First-principles data

HfGeTe4 (Cmc2_1)
functional: r²SCAN and r²SCAN+rVV10
clamped-ion dielectric permittivity ε(∞): 13.3
ionic part of the relative permittivity: 3.20
refractive index: 3.65
birefringence δ: 0.814
below-bandgap Fresnel reflectance: 0.324
clamped-ion polarisability: 34.2 Å³ per formula unit

Ba8In6O17 (C2/m)
functional: r2SCAN
remark: has imaginary modes
clamped-ion dielectric permittivity ε(∞): 4.24
refractive index: 2.06
birefringence δ: 0.146
below-bandgap Fresnel reflectance: 0.120
clamped-ion polarisability: 68.2 Å³ per formula unit
highest polar LO phonon frequency: 744 cm⁻¹

Cr2VS4 (Cm)
functional: HSE06
clamped-ion dielectric permittivity ε(∞): 11.1
refractive index: 3.33
birefringence δ: 0.319
below-bandgap Fresnel reflectance: 0.290
clamped-ion polarisability: 21.3 Å³ per formula unit

Ag3Cr(PO4)2 (C2/m)
functional: HSE06
clamped-ion dielectric permittivity ε(∞): 3.71
refractive index: 1.93
birefringence δ: 0.041
below-bandgap Fresnel reflectance: 0.100
clamped-ion polarisability: 18.8 Å³ per formula unit